AgFr2F6 [I4/mmm]
functional: r2SCAN shifted to the HSE06 gap
calculated onset above band gap: 0.02 eV
onset of direct absorption at 10 per μm: 4.05 eV
direct absorption at 589 nm: 1.9 per μm
efficiency of an ideal solar cell 0.5 μm thick by direct absorption: 6.9 %

MoPa2PbO8 [Cmmm]
functional: r2SCAN shifted to the HSE06 gap
calculated onset above band gap: 0.11 eV
onset of direct absorption at 10 per μm: 3.04 eV
direct absorption at 589 nm: 0.51 per μm
efficiency of an ideal solar cell 0.5 μm thick by direct absorption: 9.8 %

Nb3SI3Br4 [P3m1]
functional: r2SCAN+rVV10 shifted to the HSE06 gap
calculated onset above band gap: 0.00 eV
onset of direct absorption at 10 per μm: 1.69 eV
direct absorption at 589 nm: 15 per μm
efficiency of an ideal solar cell 0.5 μm thick by direct absorption: 31.7 %

Sn2MgSe4 [C2/m]
functional: r2SCAN+rVV10 shifted to the HSE06 gap
calculated onset above band gap: 0.37 eV
onset of direct absorption at 10 per μm: 1.42 eV
direct absorption at 589 nm: 42 per μm
efficiency of an ideal solar cell 0.5 μm thick by direct absorption: 17.7 %

La2HCl3 [C2/m]
functional: r2SCAN+rVV10 shifted to the HSE06 gap
calculated onset above band gap: 0.11 eV
onset of direct absorption at 10 per μm: 0.87 eV
direct absorption at 589 nm: 38 per μm
efficiency of an ideal solar cell 0.5 μm thick by direct absorption: 17.8 %

ZrDy3Rb3S8 [R-3m]
functional: r2SCAN+rVV10 shifted to the HSE06 gap
remark: 4f levels left out
calculated onset above band gap: 0.28 eV
onset of direct absorption at 10 per μm: 3.53 eV
direct absorption at 589 nm: 0.00 per μm
efficiency of an ideal solar cell 0.5 μm thick by direct absorption: 4.3 %

K2Rh2USe6 [C2/m]
functional: r2SCAN+rVV10 shifted to the HSE06 gap
calculated onset above band gap: 0.17 eV
onset of direct absorption at 10 per μm: 2.40 eV
direct absorption at 589 nm: 1.6 per μm
efficiency of an ideal solar cell 0.5 μm thick by direct absorption: 22.7 %

V8Sr16O31 [P1]
functional: r2SCAN+U shifted to the HSE06 gap
calculated onset above band gap: 0.10 eV
onset of direct absorption at 10 per μm: 1.68 eV
direct absorption at 589 nm: 16 per μm
efficiency of an ideal solar cell 0.5 μm thick by direct absorption: 27.1 %

Pd3Se2S [P4_2/mbc]
functional: r2SCAN shifted to the HSE06 gap
calculated onset above band gap: 0.12 eV
onset of direct absorption at 10 per μm: 1.56 eV
direct absorption at 589 nm: 41 per μm
efficiency of an ideal solar cell 0.5 μm thick by direct absorption: 29.3 %

Sn3S2Cl2 [C2/m]
functional: r2SCAN+rVV10 shifted to the HSE06 gap
calculated onset above band gap: 0.65 eV
onset of direct absorption at 10 per μm: 2.44 eV
direct absorption at 589 nm: 2.3 per μm
efficiency of an ideal solar cell 0.5 μm thick by direct absorption: 15.2 %

PdTl2F8 [C2/m]
functional: r2SCAN shifted to the HSE06 gap
calculated onset above band gap: 0.23 eV
onset of direct absorption at 10 per μm: 2.87 eV
direct absorption at 589 nm: 1.2 per μm
efficiency of an ideal solar cell 0.5 μm thick by direct absorption: 19.7 %

CaSrS6 [C2]
functional: r2SCAN shifted to the HSE06 gap
calculated onset above band gap: 0.36 eV
onset of direct absorption at 10 per μm: 3.24 eV
direct absorption at 589 nm: 0.42 per μm
efficiency of an ideal solar cell 0.5 μm thick by direct absorption: 14.7 %

Rb2Li2HfTe4 [C222]
functional: r2SCAN+rVV10 shifted to the HSE06 gap
calculated onset above band gap: 0.53 eV
onset of direct absorption at 10 per μm: 3.21 eV
direct absorption at 589 nm: 0.00 per μm
efficiency of an ideal solar cell 0.5 μm thick by direct absorption: 7.1 %

BiSb7Te12 [C2/m]
functional: r2SCAN+rVV10 shifted to the HSE06 gap
calculated onset above band gap: 0.18 eV
onset of direct absorption at 10 per μm: 0.96 eV
direct absorption at 589 nm: 120 per μm
efficiency of an ideal solar cell 0.5 μm thick by direct absorption: 12.7 %

GaAgCl5 [C2/c]
functional: r2SCAN+rVV10 shifted to the HSE06 gap
calculated onset above band gap: 0.00 eV
onset of direct absorption at 10 per μm: 1.50 eV
direct absorption at 589 nm: 2.2 per μm
efficiency of an ideal solar cell 0.5 μm thick by direct absorption: 29.4 %

MoAg2Cl6 [P-1]
functional: r2SCAN+U+rVV10 shifted to the HSE06 gap
calculated onset above band gap: 0.26 eV
onset of direct absorption at 10 per μm: 1.97 eV
direct absorption at 589 nm: 14 per μm
efficiency of an ideal solar cell 0.5 μm thick by direct absorption: 24.9 %